{"formula": "gaseous MoCpH2⁻", "case": "quintet, anion of: (cyclopentadienyl)dihydridomolybdenum", "xc": "PBE0-D3(BJ)//ωB97X-D3(BJ)", "electronic energy of the triplet relative to the quintet [eV]": 0.22}
{"formula": "gaseous Ru(Me-amd)⁻", "case": "quintet, anion of: (N,N'-dimethylacetamidinato)ruthenium", "xc": "r2SCAN-D4//ωB97X-D3(BJ)", "remark": "the triplet is spin-contaminated, so the true gap may differ much", "electronic energy of the triplet relative to the quintet [eV]": 0.36}